Calculated properties

DFT (r2SCAN) predicts that Zn_{Ta} in orthorhombic tantalum(V) nitride (8f Wyckoff site, 6 N neighbours, mean distance 2.09 Å) (remark: this charge state isn't settled) has a Zn site-projected magnetic moment inside the PAW augmentation sphere, defect charge 0 of 0.00 μ_B.

DFT (r2SCAN) predicts that Zn_{Ti} in anatase titanium dioxide (remark: the spin is unsure; this charge state isn't settled) has a Zn site-projected magnetic moment inside the PAW augmentation sphere, defect charge +1 of 0.00 μ_B.

DFT (r2SCAN) predicts that Zn_{Si} in 3C-silicon carbide (No. 216) (remark: the spin is unsure; this charge state isn't settled) has a Zn site-projected magnetic moment inside the PAW augmentation sphere, defect charge 0 of 0.16 μ_B.